{"compound": "ScWN3", "space_group": "P21/m, No. 11", "method": "GW (G0W0@r2SCAN)", "calculated smallest direct band-gap energy Eg,dir [eV]": 2.85, "Z(VBM)": 0.75, "QP weight at the CBM": 0.77, "calculated Eg^SOC [eV]": 2.67, "calculated min. direct gap (incl. SOC) [eV]": 2.85}
{"compound": "Na2Mg2SbP", "space_group": "P4mm", "method": "r2SCAN shifted to the HSE06 gap", "calculated onset–gap separation (E_onset − E_gap) [eV]": 0.61, "photon energy hν at the 10 per micron onset of direct absorption [eV]": 3.02, "absorption coefficient at 589 nm from direct transitions [per μm]": 1.2, "ideal solar cell efficiency η (thickness L = 0.5 μm, direct absorption) [%]": 22.9}